Computed values

Q: What does rev-vdW-DF2 give for MoTiGe2Si2 (Amm2, no. 38)?
A: The D(E) averaged from about 0.2 eV below to about 0.2 eV above E_F is 0.443 states/eV per atom.

Q: What does r2SCAN give for Nb (Fddd) (+0.75% biaxial strain in the (010) plane) (remark: without LO-TO splitting)?
A: The top zone-centre optical mode is 222 cm^-1.

Q: What does HSE06 give for Gd2N (R-3m, no. 166)?
A: The lowest q = 0 optical phonon frequency ν_opt (minus sign if imaginary) is 93.35 cm^-1.

Q: What does PBEsol give for PtIrRuV (Pmmm, no. 47) (cell parameters taken from VFeIrPt)?
A: The mean distance to the closest neighbouring atom is 2.633 angstrom and the ⟨d_NN⟩ (Ru site, 12-fold coordination) is 2.654 angstrom.

Q: What does AM05 give for Cu3AgRh2 (P4/mmm, no. 123)?
A: The E_form is 0.14 eV/atom.

Task: estimate the PET-OMat-S (machine-learned potential) result for AlAuZr (F-43m, no. 216).
Answer: E_form -0.58 eV/atom

Task: estimate the PET-OMAD-S (machine-learned potential) result for Ga3Al5As4Sb4 (R3m).
Answer: E_form -0.21 eV/atom

Q: What does SevenNet-l3i5+D3(BJ) (machine-learned potential) give for HgGaAlTe3Se (P1)?
A: The E_form is -0.36 eV/atom.

Q: What does HSE06 give for MoTa4 (C2/m, no. 12)?
A: The D(E) averaged from about 0.2 eV below to about 0.2 eV above E_F is 0.825 states/eV per atom.

Task: estimate the rev-vdW-DF2 result for GeH4 (I-43m, no. 217) (remark: doubtful: two programs disagree under rev-vdW-DF2).
Answer: volume 14.9 A^3/atom

Q: What does LDA give for In4TlBr3I2 (C2/m, no. 12)?
A: The E_form is -0.81 eV/atom.

Task: estimate the BEEF-vdW result for FeCu2Cl4 (I-42m, no. 121).
Answer: E_form -0.67 eV/atom

Q: What does HSE06 give for GaSnRbF6 (P1, no. 1)?
A: The calculated lowest direct band-gap energy E_dir is 5.935 eV.

Q: What does rVV10 give for PtHf3Se8 (P-3m1, no. 164) (-0.8% equibiaxial strain in (0001))?
A: The volume is 24.7 A^3/atom.

Task: estimate the PBEsol result for LaKTe2 (R-3m, no. 166).
Answer: lowest q = 0 optical phonon frequency ν_opt (minus sign if imaginary) 87.71 cm^-1, average ε_∞ 6.449, direction-averaged n(0) 2.539 and refractive index difference n_e − n_o -0.426

Q: What does AM05 give for B4AsP3 (P-43m, no. 215)?
A: The bulk modulus B_0 is 161 GPa.

Q: What does r2SCAN give for Ga4LuY3 (Cm, no. 8)?
A: The E_form is -0.75 eV/atom.

Task: estimate the HSE06 result for Rb2NaAgTiSe4 (C222).
Answer: calculated lowest direct band-gap energy E_dir 2.360 eV

Q: What does LAK give for AgTlSnClF5 (P1) (remark: doubtful: it includes the strain energy of another functional's geometry)?
A: The E_form is -2.24 eV/atom.

Q: What does r2SCAN+D4+SOC give for In2CuAgSeSTe2 (P1, no. 1)?
A: The E_form is -0.44 eV/atom.

Task: estimate the r2SCAN+D3(BJ) result for antifluorite SnCa2.
Answer: volume 35.2 A^3/atom

Task: estimate the HSE12 result for Sc2CuLiTe4 (I-42m, no. 121).
Answer: effective mass of electrons 1.04 m_0

Q: What does HSE06 give for rock-salt BaO (Fm-3m, no. 225) (strained +4.5% in shear between [001] and [110])?
A: The calculated VBM–CBM gap is 3.33 eV.
As measured, unstrained BaO (Fm-3m) has a band gap of 4.2 eV (single crystal).

Q: What does PBEsol give for PdCo3Si4 (R3, no. 146)?
A: The volume is 11.4 A^3/atom.

Q: What does PBEsol give for LiNbO3-type SnZnO3 (+3% equibiaxial strain in (11-20))?
A: The lowest q = 0 optical phonon frequency ν_opt (minus sign if imaginary) is 95.07 cm^-1.

Task: estimate the PBEsol result for Pb3Sn2Si3 (Cmm2, no. 35) (+1% equibiaxial strain in (001)).
Answer: volume 30.9 A^3/atom

Task: estimate the PET-OMAD-S (machine-learned potential) result for YLi3P2 (P-3m1, no. 164).
Answer: volume 15.6 A^3/atom

Task: estimate the PBEsol result for NiYSi (P4/nmm, no. 129).
Answer: volume 17.2 A^3/atom

Q: What does MS2 give for TiAu2F6 (P-31m, no. 162)?
A: The effective mass of electrons is 0.80 m_0.

Task: estimate the LDA result for Ba2NbSnO6 (P4/mmm).
Answer: volume 13.8 A^3/atom

Q: What does PBEsol give for Nb2TaTi (F-43m, no. 216)?
A: The volume is 17.2 A^3/atom.

Q: What does HSE06+D3 give for SnBr3 (C2/m)?
A: The lowest q = 0 optical phonon frequency ν_opt (minus sign if imaginary) is 12.70 cm^-1.